compound, symmetry, system, theory, atomic volume [Å3/atom]
Ruddlesden-Popper O4SnSr2, No. 139, pressure: 6 GPa, LAK, 14.5